{"formula": "polar orthorhombic (Pca21) ZrO2 with Sm on 6.25% of the cation sites and compensating vacancies on 1.56% of the O sites", "case": "stress-free, one quasi-random Zr30Sm2O63 cell, lowest unconstrained path found for polarization reversal in 32 formula units", "xc": "HSE06 on r2SCAN+rVV10 geometries", "remark": "not checked against measurements", "ferroelectric switching energy barrier [meV per formula unit]": 26.8}
{"formula": "the gas-phase ligand exchange Ir(CH2CHCH2)(CO)3 + Al(CH3)3 → Ir(CH3)(CO)3 + Al(CH2CHCH2)(CH3)2", "xc": "transition-state theory with Eckart tunneling on ωB97M-V//ωB97X-D3(BJ)", "remark": "not checked against measurements; part of the path wasn't followed, so the barrier may be higher; a lower saddle may exist", "log10 of the fraction of collisions leading to reaction at 100 °C (high-pressure limit)": -16.0, "log10 of the fraction of collisions leading to reaction at 200 °C (high-pressure limit)": -13.9, "log10 of the fraction of collisions leading to reaction at 300 °C (high-pressure limit)": -12.5, "log10 of the fraction of collisions leading to reaction at 400 °C (high-pressure limit)": -11.5}
{"formula": "the gas-phase dissociative ionization e⁻ + CH2OH → HOCH + H⁺ + 2 e⁻", "case": "parent molecule: hydroxymethyl radical", "xc": "PBE0-D3(BJ)//ωB97X-D3(BJ)", "remark": "not checked against measurements", "Eth (thermochemical, 0 K) [eV]": 17.30}
{"formula": "the aqueous conversion of [Zn(OH)3(H2O)]⁻ (distorted tetrahedral, singlet) to [Zn(OH)3]⁻ (trigonal planar, singlet)", "case": "balanced by liquid water", "xc": "r2SCAN-D4/SMD//B3LYP-D4 with no outer waters", "remark": "not checked against measurements", "ΔG⦵ at 25 °C [kJ/mol]": 7.7}